DFT results

Formula; Symmetry; Case; Functional; Remark; Result
hexagonal ruthenium; P63/mmc; unsupported (11-20) film with a thickness of 0.95 nm, made, 7 ML thick; r2SCAN; "magnetic here, unlike the bulk, perhaps spuriously; functionals differ widely on its moments"; "largest atomic moment, m_max 1.05 μB; lowest site magnetic moment (largest moment taken as positive) -0.02 μB; net total of the atom-resolved magnetic moments (14-atom cell) 4.36 μB"
Rh; Fm-3m; free-standing 0.76 nm thick (100) film, 4 atomic layers, with 6.9 H atoms/nm² adsorbed in an ordered layer on the top face; r2SCAN; "magnetic here, unlike the bulk, perhaps spuriously; functionals differ widely on its moments"; "largest atomic moment, m_max 0.60 μB; lowest site magnetic moment (largest moment taken as positive) 0.00 μB; net total of the atom-resolved magnetic moments (9-atom cell) 2.38 μB"
hexagonal cobalt; P63/mmc; (0001) cleavage through a layer of substitutional Sc on Co sites, 4.78 Sc atoms/nm² (1 per 4 primitive surface cells), charge-neutral supercell, cleaved between atomic layers 1.98 Å apart; PBEsol; -; "maximum local magnetic moment at a rigid opening of 0.25 Å 1.67 μB; maximum local magnetic moment at a rigid opening of 0.45 Å 1.72 μB; maximum local magnetic moment at a rigid opening of 0.56 Å 1.74 μB; maximum local magnetic moment at a rigid opening of 0.65 Å 1.76 μB; maximum local magnetic moment at a rigid opening of 0.9 Å 1.78 μB; maximum local magnetic moment at a rigid opening of 1.4 Å 1.80 μB"
tetragonal niobium arsenide; I41md; unsupported (001) film with a thickness of 1.18 nm, made, Nb-terminated upper face, dissimilar lower face, 8 atomic layers; r2SCAN; magnetic here, unlike the bulk, perhaps spuriously; "largest atomic moment, m_max 1.23 μB; lowest site magnetic moment (largest moment taken as positive) -0.05 μB; net total of the atom-resolved magnetic moments (8-atom cell) 1.24 μB"
cubic ruthenium aluminide; Pm-3m; unsupported (110) film with a thickness of 1.05 nm, made, slab of 5 atomic layers, ordered O adlayer (7.9 atoms/nm²) on the top surface; r2SCAN; "magnetic here, unlike the bulk, perhaps spuriously; functionals differ widely on its moments"; "largest atomic moment, m_max 0.60 μB; lowest site magnetic moment (largest moment taken as positive) -0.02 μB; net total of the atom-resolved magnetic moments (11-atom cell) 1.79 μB"
cubic platinum; Fm-3m; free-standing [110] nanowire (d = 0.74 nm), 8 atoms per unit cell; r²SCAN on rescaled PBEsol geometries; "functionals differ widely on its moments; another spin state competes"; "largest atomic moment, m_max 0.74 μB; lowest site magnetic moment (largest moment taken as positive) 0.34 μB; net total of the atom-resolved magnetic moments (8-atom cell) 3.43 μB"
TaN; P-6m2; free-standing 1.07 nm diameter [0001] nanowire, 24 atoms per repeat, as Ta12N12; PBEsol on rescaled r²SCAN geometries; functionals differ widely on its moments; largest atomic moment, m_max 0.00 μB
cubic molybdenum; Im-3m; unsupported (110) film with a thickness of 0.22 nm, made, 1-atomic-layer slab; PBEsol on rescaled r²SCAN geometries; "the relaxation wasn't fully converged; functionals differ widely on its moments"; largest atomic moment, m_max 0.00 μB
tetragonal tungsten disilicide; I4/mmm; free-standing [001] nanowire (d = 0.77 nm), 27-atom W9Si18 repeat unit; r2SCAN; "magnetic here, unlike the bulk, perhaps spuriously; not relaxed again in its lowest spin state; another spin state competes"; "largest atomic moment, m_max 0.03 μB; lowest site magnetic moment (largest moment taken as positive) -0.02 μB; net total of the atom-resolved magnetic moments (27-atom cell) 0.30 μB"
cubic IrAl intermetallic; Pm-3m; free-standing [110] nanowire (d = 1.21 nm), 36-atom Al18Ir18 repeat unit; r2SCAN; "magnetic here, unlike the bulk, perhaps spuriously; functionals differ widely on its moments"; "largest atomic moment, m_max 0.45 μB; lowest site magnetic moment (largest moment taken as positive) -0.01 μB; net total of the atom-resolved magnetic moments (36-atom cell) 3.16 μB"
orthorhombic titanium disilicide; Fddd; free-standing [010] nanowire (d = 0.44 nm), bulk lattice parameters ordered a < b < c, periodic unit Ti3Si6 with 9 atoms; PBEsol on rescaled r²SCAN geometries; partly reconstructed from the ideal cut; "largest atomic moment, m_max 0.35 μB; lowest site magnetic moment (largest moment taken as positive) -0.35 μB; net total of the atom-resolved magnetic moments (9-atom cell) 0.00 μB"